First-principles data

an O vacancy near the interface of amorphous SiO2 on one-layer MoS2 (2.7 Å from interface 1 in a-SiO2, coordinated by 2 Si) was studied in TASK (remark: one site in one model; shallow levels aren't counted), where its charge state stable throughout the bandgap of single-layer MoS2 equals 0.00 e.

the gas-phase reaction Zr(CH3O)(MeCp)2(CH3) → Zr(HCHO)(MeCp)2 + CH4 was studied in ωB97M-V//PBE0-D3(BJ) (remark: this method missed its lab check on main-group barriers), where its activation enthalpy ΔH‡ at 298 K, one step equals 144.4 kJ mol⁻¹.

An In atom (bonded to 6 O at 2.07 to 2.40 Å) in amorphous In-Ga-Zn-O (In:Ga:Zn = 2:1:1) (quenched, defect-free, sample ID 7) was studied in HSE06 on r²SCAN geometries (remark: such values missed their lab check, which had only other elements; a learned potential made the glass), where its C_Q(¹¹⁵In) equals -232 MHz.

the reaction MoOF4(g) + 2/9 (CH3)3CNH2(g) → Mo(s) + 7/9 CF2O(g) + 1/9 CO2(g) + 1/9 N2(g) + 22/9 HF(g) was studied in ωB97M-V with measured sublimation enthalpies (remark: this method missed its lab check), where its reaction enthalpy at 298 K equals 1.36 eV.

Within r²SCAN+rVV10, a gain peak (mostly the O-H stretch of weakly hydrogen-bonded OH bonded to Si; the 4th highest in wavenumber of 4 such) in the infrared difference spectrum (after less before, reacting groups only, field normal to the surface, 20 cm-1 line width) of the step O-H* + MoOCl4 → O-MoOCl3* + HCl on alpha-cristobalite SiO2 (101) surface carrying 4.9 × 10¹⁴ single silanols/cm² (1.6 nm² supercell) (remark: not checked against measurements; the product may have lower forms) is found to have an IR intensity gained per cell (single-line equivalent at equal height) of 120 km/mol.

Within DFT (r2SCAN), polar orthorhombic (Pca21) ZrO2 with Ce on 12.5% of the cation sites, with the dopants clustered on neighbouring sites (stress-free, Zr28Ce4O64 cell, uniform polarization reversal with the polar and spacer layers swapping roles) (remark: the same calculation in r2SCAN+rVV10 missed its lab check; real films switch at far lower fields) is found to have an intrinsic E_c from the steepest slope of the path (forward) of 6.4 MV/cm and an ideal coercive field from the steepest point of the switching energy profile, backward of 4.2 MV/cm.

a slab model of the tetragonal HfO2 (112) surface (P42/nmc, free-standing, 8 cation layers) (indexed to lattice parameters 3.6, 3.6 and 5.2 Å, both faces N-substituted, each with 1 × (2 N for 3 O) per 36 Å² cell) was studied in one-shot HSE06 on r²SCAN+rVV10 orbitals and geometries (remark: not checked against measurements; the film left that phase as it relaxed, and what it became depends on the search; the k-mesh can miss a band edge), where its IP (surface with the higher vacuum level) equals 6.16 eV, its ionisation energy I measured to the lower of the slab's two vacuum levels equals 6.13 eV, its EA (higher-vacuum-level surface) equals 1.23 eV, its electron affinity relative to the lower of the film's two vacuum levels equals 1.20 eV and its theoretical band gap E_g (counting any surface states) equals 4.93 eV.

Within r²SCAN+rVV10, H2S adsorbed on GaN(10-10) carrying a single OH on every top-layer Ga and a single H on every top-layer N (coverage 1.01 × 10¹⁴ cm⁻², molecular state) is found to have a sum of the net atomic Bader charges over the adsorbate of -0.01 e and an adsorption-induced change in vacuum level, ΔE_vac of 0.24 eV.

Within hybrid DFT (HSE06), Si on Y's site in cubic Y2O3 (space group Ia-3) (in its lowest form at each charge) (remark: not checked against measurements) is found to have a relaxation volume ΔV_rel of the +2 charge state, Fermi energy at the valence band edge of -9.3 Å^3 and a relaxation volume (charge state +2, electron reservoir at the CBM) of 0.0 Å^3.

the reaction CH3* → CH2* + H* on Si-terminated CoSi2(111) was studied in harmonic transition-state theory on r²SCAN+rVV10//rev-vdW-DF2 (remark: the same calculation in rev-vdW-DF2 missed its lab check on barriers), where its log10 of the rate constant of the forward reaction in s⁻¹ at 200 °C equals 6.6, its log10 of the rate constant of the forward reaction in s⁻¹ at 300 °C equals 7.6, its log10 of the rate constant of the forward reaction in s⁻¹ at 400 °C equals 8.4 and its log10(k_rev/s⁻¹) at 300 °C, per site at unit coverages equals 9.3.

Within DD-r²SCAN, a complex of arsenic on the gallium site and the gallium vacancy in GaAs (lowest formation energy configuration for each q) is found to have an E(0/1−) - E_VBM of 0.33 eV, a pressure coefficient of the (0/-1) charge transition level with respect to the valence band edge of -10 meV/GPa and a shift per unit pressure of the (0/-1) trap depth measured from the conduction band edge, E_C − E_T of 124 meV/GPa.

the complexation reaction [Ge(HO2)(OH)3(H2O)] + H2O2 ⇌ [Ge(HO2)2(OH)2(H2O)] + H2O in aqueous medium (ligand, in any protonation state: peroxide) was studied in PBE0-D3(BJ)/SMD//B3LYP-D4 with 12 explicit outer waters (remark: not checked against measurements, and ωB97M-V/SMD's mean absolute error on binding constants is 1.8 log units), where its log10(K_eq) at T = 25 °C equals -3.2.